Zr atom at the Mo/Ta coincidence interface with Mo(110) ∥ bcc Ta(110), 0.63 nm² of interface per solute atom, supercell with 9:8 surface cells, rotation angle 19.5°, in-plane strains in Ta of 1.1% and 1.1% by r2SCAN (remark: not checked against measurements; an idealized interface, with no sites tried inside the Ta; an atom of the conductor has entered the other material) → free-surface segregation energy from a substitutional site in bulk Mo (negative if bound) (solute on the Mo fracture surface) -1.01 eV
Be segregated at the Σ9 (114)[11̄0] symmetric tilt grain boundary in bcc Mo, A = 0.84 nm² per solute by r2SCAN (remark: not checked against measurements) → free-surface segregation energy from a substitutional site in bulk Mo (negative if bound) (solute left where the cleavage finds it) -1.47 eV